Simulation summary

compound; symmetry; theory; magnetic moment per atom [μB per atom]
ilmenite-type zinc metatitanate; R-3, No. 148; r²SCAN; 0.00
Ca2ZnO3; Cmc21; r²SCAN; 0.00